Computed values

At the HISS level, tetragonal Fr$_{2}$AsOF$_{5}$ in I4mm (-1.6% strain applied along the [110] axis) shows a theoretical E$_{g}$ of 6.11 eV.

According to MN15-L, C4H8N2O4 in C2/m (at 8 GPa) has a theoretical E$_{g}$ of 3.61 eV.